Simulation summary

According to r²SCAN, an O atom (neighbours Ga at 1.85 Å (which has 5 O), Zn at 1.88 Å (4 O), In at 2.09 Å (5 O); 2.77 Å from the defect) at an O vacancy holding one H (charge -1; as H on metal; the missing O was bonded to 2 In and 1 Ga; nearest metals Ga at 1.9 Å, In at 2.0 Å, In at 2.2 Å, Zn at 3.3 Å and Zn at 3.4 Å) in low-density a-InGaZnO4 (ρ = 4.75 g/cm³) (remark: such values missed their lab check; a learned potential made the glass; the structure isn't a minimum in HSE06; metals trap two of the electrons, and in HSE06 such forms are almost never as stable as charge +1) has a quadrupole coupling C_Q of ¹⁷O of 5.01 MHz and a field-gradient asymmetry η of 0.60.